HSE06 predicts that N on S's site in YCuTeS (P21/c) has a charge-state transition level (1−/0) referenced to the VBM of 0.01 eV and a charge-state transition level (1−/0) under the CBM of 1.12 eV.